Task: estimate the r2SCAN result for monoclinic potassium cobalt platinum sulfide K$_2$CoPt$_2$S$_4$ [C2/m].
Answer: volume 23 Å³/atom

Task: estimate the r2SCAN result for Hf3Zr7 [Immm].
Answer: energy of formation 0.1 eV/atom

Task: estimate the r2SCAN+rVV10 result for Sr5Bi2Sb2 [Cmce].
Answer: quadrupole coupling size (Sb) 638 MHz and highest NQR line (Sb) 191 MHz

Q: What does r2SCAN give for cubic intermetallic TaFe$_4$Ni [F-43m]?
A: The volume is 13 Å³/atom.

Task: estimate the r2SCAN result for orthorhombic lanthanum manganese zirconium nitride LaMnZr$_2$N$_4$ [Cmcm].
Answer: nearest neighbours (Mn–N) 1.94 Å, nearest neighbours (Zr–N) 2.12 Å and nearest neighbours (La–N) 2.52 Å

Q: What does r2SCAN give for rhombohedral strontium mercury oxide SrHgO$_2$ [R-3m]?
A: The gap slope with pressure is 32.9 meV/GPa, the calculated gap slope with log volume is -1.86 eV, the calculated least direct gap slope with log volume is 1.48 eV and the hydrostatic bulk modulus is 56.5 GPa.

Q: What does HSE06 give for monoclinic AgCuSe (copper silver selenide) [Cm]?
A: The calculated band gap is 1.0 eV.

Q: What does r2SCAN give for Mn4InGeC2 [P-6m2]?
A: The resistivity times mean free path along worst axis is 80.3 ×10⁻¹⁶ Ω m².

Task: estimate the r2SCAN+rVV10 result for monoclinic C$_{13}$H$_{15}$N$_3$S [Cc].
Answer: field gradient Vzz (S) -21.3 ×10²¹ V/m², field gradient's asymmetry (S) 0.87, quadrupole coupling size (S) 35.8 MHz and highest NQR line (S) 20.0 MHz

Task: estimate the r2SCAN result for rhombohedral intermetallic HfW$_2$Mn$_9$ [R-3m].
Answer: log moment slope with log volume 2.25 and hydrostatic bulk modulus 107 GPa

Q: What does r2SCAN give for orthorhombic erbium osmium boride ErOsB$_4$ [Pbam]?
A: The mean interband ε2 from 800 to 2500 nm is 20.

Q: What does r2SCAN+U give for LiMnPaO5 [C2/c]?
A: The net moment is 0.4 μB/atom.